DFT results

crystal & symmetry & case & functional & remark & result \\
\hline
SnTeS4 & C2/m & two-dimensional crystal, 1 monolayer & SG4 & - & electron affinity 4.99 eV \\
Pb2AsI & R3m & Sn substituting for As, 1 in 7 & GGA-PBEsol & - & substitution energy 0.68 eV \\
Ti3Zn2N & P4132 & (001) surface plane, slab thickness = 6.8 Å & r²SCAN & - & density of states within about 0.2 eV of the Fermi level 0.920 states/eV per atom \\
Y6Ge2As3Se & P-1 & neutral Se-on-Ge antisite, 36-atom cell, from the pure elements & HSE & doubtful: it includes the strain energy of another functional's geometry & formation energy -3.54 eV \\